Computed values

Within r²SCAN, Zr2TiRu3 (P4/mmm) is found to have a mean Bader basin volume (Zr) of 12.8 Å³, a mean Bader basin volume (Ti) of 9.7 Å³ and a mean Bader basin volume (Ru) of 21.0 Å³.
Ca₂Rh₄Ga₃Sn (P4̄m2, #115) was studied in r²SCAN, where its mean Bader basin volume (Ca) equals 13.8 Å³, its mean Bader basin volume (Rh) equals 23.1 Å³, its mean Bader basin volume (Ga) equals 16.0 Å³ and its mean Bader basin volume (Sn) equals 21.0 Å³.